Crystal & Space group & System & Functional & Remark & Result \\
\hline
Si & Fd-3m & N on Si's site at the 90° Shockley partial, Burgers vector 1/6⟨112⟩, line along ⟨110⟩, glide plane (111), core structure: glide set, with the double-period reconstruction, one defect per 15.4 Å of line & r²SCAN & not checked against measurements & transition level above the bulk valence band (+1/0, at the core) 0.12 eV; transition level above the bulk valence band (0/-1, at the core) 0.47 eV; transition level above the bulk valence band (+1/0, in the bulk) 0.14 eV; transition level above the bulk valence band (0/-1, in the bulk) 0.68 eV \\
cubic GaAs & F$\bar{4}$3m & Be on Ga's site at the Ga core of the 30° Shockley partial, Burgers vector 1/6⟨112⟩, line along ⟨110⟩, glide plane (111), core structure: glide set, with its core atoms paired along the line, one defect per 16.0 Å of line & r²SCAN & not checked against measurements; includes the potential of a charged line, which depends on the cell & transition level above the bulk valence band (+1/-1, at the core) 0.60 eV \\
hexagonal SiC & P6$_3$mc & Si vacancy at the C core of the Frank partial of vacancy type, 4H polytype, b = 1/4[0001], line direction ⟨11-20⟩, fault plane (0001), lowest-energy core found, one defect every 12.3 Å along the line & r²SCAN & not checked against measurements; a neighbour fills the vacancy at the core or in the bulk & transition level above the bulk valence band (-2/-3, in the bulk) 2.33 eV \\